an isolated pair of neutral Co and Ge atoms, lowest electronic state found, relative to the separate atoms / scalar-relativistic ωB97M-V (remark: not checked against measurements) / V(r = 0.25 Å) 9008.3 eV / V(r = 0.3 Å) 5870.5 eV / V(r = 0.35 Å) 4011.2 eV / V(r = 0.4 Å) 2698.0 eV / V(r = 0.45 Å) 1866.9 eV / V(r = 0.5 Å) 1334.1 eV
an isolated pair of neutral V and Cs atoms, lowest electronic state found, relative to the separate atoms / scalar-relativistic LDA (remark: not checked against measurements) / V(r = 0.3 Å) 7951.1 eV / V(r = 0.35 Å) 5375.6 eV / V(r = 0.4 Å) 3788.9 eV / V(r = 0.45 Å) 2745.7 eV / V(r = 0.5 Å) 1998.6 eV / V(r = 0.6 Å) 1086.6 eV
an isolated pair of neutral Sr and Rh atoms, lowest electronic state found, relative to the separate atoms / scalar-relativistic MP2 (remark: not checked against measurements) / V(r = 1 Å) 186.1 eV / V(r = 1.1 Å) 112.9 eV / V(r = 1.2 Å) 68.53 eV / V(r = 1.3 Å) 41.01 eV / V(r = 1.4 Å) 23.65 eV
Ru + Sn system (two neutral atoms in free space), lowest-energy state found, with respect to the isolated atoms / scalar-relativistic ωB97M-V (remark: not checked against measurements) / V(r = 0.8 Å) 606.9 eV / V(r = 0.9 Å) 377.7 eV / V(r = 1 Å) 244.0 eV / V(r = 1.1 Å) 159.5 eV / V(r = 1.2 Å) 104.5 eV / V(r = 1.3 Å) 67.99 eV
an isolated pair of neutral N and Ir atoms, lowest electronic state found, relative to the separate atoms / scalar-relativistic PBE0 (remark: not checked against measurements; lacks spin-orbit coupling, which matters here) / V(r = 1.4 Å) -3.602 eV / V(r = 1.5 Å) -5.046 eV
Ca + Mo system (two neutral atoms in free space), lowest-energy state found, with respect to the isolated atoms / scalar-relativistic Hartree-Fock (remark: not checked against measurements) / V(r = 1.2 Å) 58.00 eV / V(r = 1.3 Å) 39.97 eV / V(r = 1.4 Å) 27.73 eV / V(r = 1.5 Å) 19.55 eV / V(r = 1.6 Å) 14.17 eV / V(r = 1.8 Å) 8.212 eV
an isolated pair of neutral Lu and Bi atoms, lowest electronic state found, relative to the separate atoms / scalar-relativistic Hartree-Fock (remark: not checked against measurements) / V(r = 0.45 Å) 7799.4 eV / V(r = 0.5 Å) 5453.2 eV / V(r = 0.6 Å) 2795.8 eV / V(r = 0.7 Å) 1552.6 eV / V(r = 0.8 Å) 903.9 eV / V(r = 0.9 Å) 547.6 eV
Sn + Hg system (two neutral atoms in free space), lowest-energy state found, with respect to the isolated atoms / scalar-relativistic Hartree-Fock (remark: not checked against measurements) / V(r = 2.6 Å) 0.307 eV
Zr + Cs system (two neutral atoms in free space), lowest-energy state found, with respect to the isolated atoms / scalar-relativistic ωB97M-V (remark: not checked against measurements) / V(r = 2.4 Å) 1.060 eV / V(r = 2.6 Å) 0.240 eV / V(r = 2.8 Å) -0.173 eV / V(r = 3 Å) -0.419 eV
Be + Sb system (two neutral atoms in free space), lowest-energy state found, with respect to the isolated atoms / scalar-relativistic r2SCAN (remark: not checked against measurements) / V(r = 0.125 Å) 9322.1 eV / V(r = 0.15 Å) 6803.6 eV / V(r = 0.2 Å) 4031.7 eV / V(r = 0.25 Å) 2553.7 eV / V(r = 0.3 Å) 1685.7 eV / V(r = 0.35 Å) 1160.4 eV
Y + Ag system (two neutral atoms in free space), lowest-energy state found, with respect to the isolated atoms / scalar-relativistic CCSD(T) (remark: not checked against measurements) / V(r = 1.6 Å) 14.99 eV / V(r = 1.8 Å) 6.054 eV / V(r = 2 Å) 1.819 eV / V(r = 2.2 Å) -0.260 eV / V(r = 2.4 Å) -1.269 eV
Se + Ba system (two neutral atoms in free space), lowest-energy state found, with respect to the isolated atoms / scalar-relativistic CCSD(T) (remark: not checked against measurements) / V(r = 2.2 Å) -1.300 eV / V(r = 2.4 Å) -2.965 eV